DFT results

Within r2SCAN meta-GGA, PrGa4 [Imma] is found to have a density of 6.97 g/cc, a formation energy with respect to competing phases of 58 meV/atom and an electronic density of states at the Fermi level N(E$_F$) of 0.34 per eV per atom.
Within r²SCAN+rVV10, Rb$_3$In$_2$As$_2$ [Immm, #71] is found to have a cell volume per atom of 35.8 Å³/atom.